First-principles data

When TiHfZrTaSe₈ in P2/m is calculated with HSE06+D3(BJ), the energy of formation is -1.28 eV per atom.
We ran DFT-LDA on CaYAgTe₃ in Cmcm (remark: doubtful: it includes the strain energy of another functional's geometry) and found that its energy of formation is -1.14 eV per atom.
When Zn4SnPbTe8 in Amm2 is calculated with PET-OMAD-S (machine-learned potential), the energy of formation is -0.23 eV per atom.
When In₄SbTe₃ in I4/mmm is calculated with GGA-PBEsol, the energy of formation is -0.23 eV per atom.
When SnSi₇Ge₈ in P3m1 is calculated with r²SCAN, the energy of formation is 0.05 eV per atom.
We ran SevenNet-0 (machine-learned potential) on MgSbSe₂Br in C2/m and found that its energy of formation is -0.85 eV per atom.
When CsBeCl₃ in C2/m is calculated with PBEsol+D3(BJ) (remark: doubtful: it includes the strain energy of another functional's geometry), the energy of formation is -1.84 eV per atom.
When Cd₅Hg₃Te₈ in P4̄ is calculated with vdW-DF3-opt1, the energy of formation is -0.25 eV per atom.